Calculated properties

Task: estimate the ωB97X-D3(BJ) result for gaseous Al(OiPr)2 (name: diisopropoxoaluminium).
Answer: Hirshfeld charge on the Al atom 0.46 e, Hirshfeld charge on each isopropoxo ligand -0.23 e, Hirshfeld spin population on the Al atom 0.85, lowest Hirshfeld spin population on one isopropoxo ligand 0.06 and highest Hirshfeld spin population on one isopropoxo ligand 0.09